## amorphous Ga-Zn-O with Ga:Zn = 1:1, O atom (bonded to 2 Ga and 1 Zn; to 3 Ga and 1 Zn without the defect; 1.86 Å from the defect) at an O vacancy (charge +2; the missing O was bonded to 2 Ga and 1 Zn; nearest metals Ga at 1.6 Å, Ga at 2.0 Å, Zn at 2.0 Å, Zn at 3.0 Å and Zn at 3.4 Å)
DFT-r2SCAN results
remark: such values missed their lab check; a learned potential made the glass; includes a lasting rearrangement of the glass
¹⁷O quadrupole coupling C_Q (eQV_zz/h): 5.33 MHz
EFG asymmetry parameter η: 0.44

## amorphous Ga-Zn-O with Ga:Zn = 1:2, O atom (bonded to 1 Ga and 3 Zn; 3.67 Å from the defect) at interstitial H (charge -1; as a hydroxyl; nearest metals Zn at 2.4 Å, Zn at 2.5 Å, Zn at 2.6 Å, Zn at 2.6 Å and Ga at 3.2 Å)
HSE06 on r²SCAN geometries results
remark: such values missed their lab check; a learned potential made the glass; metals trap two of the electrons, and in HSE06 such forms are almost never as stable as charge +1; includes a lasting rearrangement of the glass
¹⁷O quadrupole coupling C_Q (eQV_zz/h): 2.44 MHz

## amorphous In-Ga-Zn oxide (In:Ga:Zn = 3:1:1), O atom (of a hydroxyl; neighbours In at 2.17 Å (which has 6 O), In at 2.18 Å (6 O); H at 0.979 Å; 0.98 Å from the defect) at interstitial H (charge -1; as a hydroxyl; nearest metals Ga at 2.6 Å, Ga at 2.7 Å, In at 2.7 Å, In at 2.8 Å and In at 3.2 Å)
DFT-r2SCAN results
remark: such values missed their lab check; a learned potential made the glass; metals trap two of the electrons, and in HSE06 such forms are almost never as stable as charge +1
¹⁷O quadrupole coupling C_Q (eQV_zz/h): -5.38 MHz
EFG asymmetry parameter η: 0.29

## amorphous Ga-Zn-O with Ga:Zn = 5:1, O atom (bonded to 3 Ga; 2.95 Å from the defect) at an O vacancy with one H 2.2 Å away (charge -1; as H on metal; the missing O was bonded to 2 Ga and 1 Zn; the metals nearest to the vacant site are Ga at 1.6 Å, Ga at 1.7 Å, Zn at 2.4 Å, Ga at 3.0 Å and Ga at 3.1 Å)
LAK on r²SCAN geometries results
remark: such values missed their lab check; a learned potential made the glass; metals trap two of the electrons
¹⁷O quadrupole coupling C_Q (eQV_zz/h): 4.12 MHz

## amorphous In2O3 (a-In2O3), O atom (bonded to 4 In; 3.20 Å from the defect) at an O vacancy holding one H (charge +1; as H on metal; the missing O was bonded to 4 In; nearest metals In at 2.0 Å, In at 2.1 Å, In at 2.2 Å, In at 2.9 Å and In at 3.5 Å)
HSE06 on r²SCAN geometries results
remark: such values missed their lab check; a learned potential made the glass
¹⁷O quadrupole coupling C_Q (eQV_zz/h): 3.17 MHz

## amorphous In-Zn-O with In:Zn = 1:3, O atom (bonded to 1 In and 3 Zn at 1.97 to 2.09 Å), melt-quench model no. 7, without defects
LAK on r²SCAN geometries results
remark: such values missed their lab check; a learned potential made the glass
¹⁷O quadrupole coupling C_Q (eQV_zz/h): 3.31 MHz

## amorphous Ga-Zn-O with Ga:Zn = 1:5, O atom (bonded to 2 Ga and 1 Zn; 3.62 Å from the defect) at interstitial H (charge -1; as H on metal; nearest metals Zn at 1.6 Å, Zn at 1.7 Å, Zn at 3.1 Å, Zn at 3.5 Å and Ga at 3.5 Å)
DFT-r2SCAN results
remark: such values missed their lab check; a learned potential made the glass; usually not the lowest form at this charge; includes a lasting rearrangement of the glass
¹⁷O quadrupole coupling C_Q (eQV_zz/h): 5.22 MHz
EFG asymmetry parameter η: 0.60

## amorphous InGaZnO4 (cooled at 3 K/ps), O atom (bonded to 3 In and 1 Ga; 2.72 Å from the defect) at an O vacancy with one H 3.7 Å away (charge -1; as H on metal; the missing O was bonded to 1 In, 1 Ga and 2 Zn; the metals nearest to the vacant site are Ga at 1.2 Å, Ga at 1.7 Å, Ga at 2.8 Å, Zn at 3.0 Å and In at 3.3 Å)
LAK on r²SCAN geometries results
remark: such values missed their lab check; a learned potential made the glass; it may ionize in a larger cell; metals trap two of the electrons, and in HSE06 such forms are almost never as stable as charge +1; the sign means little, as η is near 1
¹⁷O quadrupole coupling C_Q (eQV_zz/h): -1.82 MHz

## a-In–Ga–Zn–O with cation ratio In:Ga:Zn = 1:2:1, O atom (bonded to 3 Ga and 1 Zn; to 3 Ga without the defect; 3.24 Å from the defect) at an O vacancy (charge 0; the missing O was bonded to 1 In and 2 Ga; nearest metals Ga at 1.6 Å, In at 1.9 Å, Ga at 2.4 Å, Zn at 2.8 Å and In at 3.6 Å)
LAK on r²SCAN geometries results
remark: such values missed their lab check; a learned potential made the glass
¹⁷O quadrupole coupling C_Q (eQV_zz/h): 4.64 MHz

## a-In–Ga–Zn–O with cation ratio In:Ga:Zn = 5:1:6, O atom (bonded to 1 In and 3 Zn at 1.98 to 2.19 Å), melt-quench model no. 6, without defects
LAK on r²SCAN geometries results
remark: such values missed their lab check; a learned potential made the glass
¹⁷O quadrupole coupling C_Q (eQV_zz/h): 2.67 MHz

## amorphous In-Ga-Zn oxide (In:Ga:Zn = 1:3:2), O atom (bonded to 1 In, 1 Ga and 1 Zn; 3.64 Å from the defect) at an O vacancy (charge +2; the missing O was bonded to 2 In and 1 Ga; nearest metals In at 2.2 Å, Ga at 2.8 Å, In at 3.0 Å, Zn at 3.2 Å and Ga at 3.3 Å)
LAK on r²SCAN geometries results
remark: such values missed their lab check; a learned potential made the glass
¹⁷O quadrupole coupling C_Q (eQV_zz/h): 4.10 MHz

## amorphous In-Ga oxide (In:Ga = 3:1), O atom (bonded to 2 In and 1 Ga at 1.93 to 2.07 Å), defect-free, quenched sample 5
LAK on r²SCAN geometries results
remark: such values missed their lab check; a learned potential made the glass
¹⁷O quadrupole coupling C_Q (eQV_zz/h): 3.26 MHz

## amorphous In-Ga-Zn oxide (In:Ga:Zn = 2:3:1), O atom (bonded to 1 In and 2 Ga; 2.79 Å from the defect) at an O vacancy holding two H (charge 0; as two H on metals; the missing O was bonded to 1 In, 2 Ga and 1 Zn; nearest metals Ga at 2.0 Å, Ga at 2.2 Å, In at 2.3 Å, Zn at 2.8 Å and Ga at 3.4 Å)
HSE06 on r²SCAN geometries results
remark: such values missed their lab check; a learned potential made the glass
¹⁷O quadrupole coupling C_Q (eQV_zz/h): 6.38 MHz

## a-In–Ga–Zn–O with cation ratio In:Ga:Zn = 2:1:3, O atom (bonded to 3 In and 1 Zn; 3.78 Å from the defect) at interstitial H (charge -1; as a hydroxyl; nearest metals Zn at 2.3 Å, Zn at 2.3 Å, Zn at 2.5 Å, Zn at 2.6 Å and Zn at 2.8 Å)
HSE06 on r²SCAN geometries results
remark: such values missed their lab check; a learned potential made the glass; metals trap two of the electrons, and in HSE06 such forms are almost never as stable as charge +1; includes a lasting rearrangement of the glass
¹⁷O quadrupole coupling C_Q (eQV_zz/h): -2.36 MHz

## amorphous In-Ga-O with In:Ga = 2:1, O atom (bonded to 3 In and 1 Ga; to 3 In without the defect; 3.74 Å from the defect) at an O vacancy holding one H (charge +1; as H on metal; the missing O was bonded to 2 In and 2 Ga; nearest metals In at 1.9 Å, Ga at 2.0 Å, In at 2.1 Å, Ga at 2.9 Å and Ga at 3.6 Å)
LAK on r²SCAN geometries results
remark: such values missed their lab check; a learned potential made the glass; includes a lasting rearrangement of the glass
¹⁷O quadrupole coupling C_Q (eQV_zz/h): 1.51 MHz

## amorphous In-Ga-O with In:Ga = 1:1, O atom (bonded to 2 In and 1 Ga; 3.33 Å from the defect) at an O vacancy holding one H (charge -1; as H on metal; the missing O was bonded to 1 In and 3 Ga; nearest metals In at 1.5 Å, Ga at 1.7 Å, Ga at 2.1 Å, Ga at 2.7 Å and Ga at 3.0 Å)
DFT-r2SCAN results
remark: such values missed their lab check; a learned potential made the glass; metals trap two of the electrons, and in HSE06 such forms are almost never as stable as charge +1; includes a lasting rearrangement of the glass
¹⁷O quadrupole coupling C_Q (eQV_zz/h): 4.15 MHz
EFG asymmetry parameter η: 0.25